Simulation summary

| formula | theory | remark | result |
|---|---|---|---|
| TiGe2 on top of InGaAs2(001) | r2SCAN meta-GGA | - | specific interface energy γi 0.994 J/m^2 |
| R-3m KLaO2(10-14)/C2/m Zn2V2O7(021) junction | r²SCAN+rVV10 with HSE06 band edges | - | VBM of KLaO2 relative to Zn2V2O7 2.25 eV; CBM of KLaO2 relative to Zn2V2O7 3.93 eV |
| P63mc CdS(10-10)/R-3m RbYS2(0001) junction | r²SCAN+rVV10 with HSE06 band edges | - | VBM of CdS relative to RbYS2 -2.14 eV; CBM of CdS relative to RbYS2 -3.17 eV |
| P6/mmm SrAg5(0001) with a P-3m1 Sc2C(0001) overlayer | r²SCAN+rVV10 | - | interfacial work of separation 2.60 J/m^2; smallest cross-interface atomic separation 2.93 Å; work function of Sc2C minus that of SrAg5 0.112 eV |
| Cmcm ZrSi2(010)/Fm-3m CaS(100) | r²SCAN+rVV10 with HSE06 band edges | this method failed a lab check: a barrier's change between two metals on one substrate | electron injection barrier 0.337 eV; hole injection barrier 3.06 eV |
| PtTe2 on MoSe2 | r²SCAN+rVV10 | - | interlayer binding energy per unit area 15.8 meV/Å^2; d_int 3.61 Å; interface dipole Δ -0.0669 eV |
| P-3c1 Mg4Nb2O9(0001) with a Pm-3m Fe4N(111) overlayer | r²SCAN+rVV10 | this method failed a lab check: work of separation | interfacial work of separation 1.37 J/m^2 |
| Fm-3m MgS(100)/F-43m CdS(100) junction | r²SCAN+rVV10 with HSE06 band edges | - | VBM of MgS relative to CdS -0.403 eV; CBM of MgS relative to CdS 1.32 eV |